[rev-vdW-DF2 on r2SCAN+rVV10 geometries] Si30C10O55H30 supercell representing OSG (SiCOH) with 1 terminal methyl per 3 Si, reaction Si-CH3 + H2 → Si-H + CH4 of one molecule with one Si-CH3 bond, at one 1.83 Å bond picked as typical, with the attacked Si bonded to 3 O and 1 C, and the leaving C to 3 H and 1 Si at angles of 110°, 111° and 112° to the bond (remark: the same calculation in r2SCAN+rVV10 missed its lab check on reaction energies; the glass is a bond-switching model): reaction energy ΔE (from the isolated molecule and bare glass, byproduct released as gas, negative if favorable) = -0.02 eV
[r2SCAN+rVV10//rev-vdW-DF2] reaction Cu(hfac)(vtms)* → Cu(vtms)* + hfac* on Cu(111), hfac: hexafluoroacetylacetonate, vtms: vinyltrimethylsilane, SiC5H12 (remark: this method puts whole depositions too far uphill): reaction energy with each species adsorbed separately = 0.18 eV
[ωB97M-V//r2SCAN+rVV10] amorphous SiO2 with 4.1 OH per nm², reaction C2H5O* + H2O → EtOH + OH* at a full inhibitor layer of ethanol (bound by EtOH + OH* → C2H5O* + H2O; 3.4 per nm²), 1.45 nm² cell (remark: r2SCAN+rVV10 missed its lab check on layers' densities and losses; one patch of a glass that a learned potential made; the slab has a lower form): energy change of reaction from isolated reactants to adsorbed products = -0.43 eV, reaction energy to the fully separated products, referenced to the separated reactants = 0.18 eV, by-product desorption energy = 0.61 eV
[r2SCAN+rVV10] amorphous SiOCN with 11% H (modelled as Si40O40N18C10H14), reaction Si-C + HF → Si-F + H-C of one molecule with one Si-C bond, mean over 3 typical bonds (remark: this method missed its lab check on reaction energies; the glass is a bond-switching model): energy of the product minus that of the free molecule plus the empty glass = -0.66 eV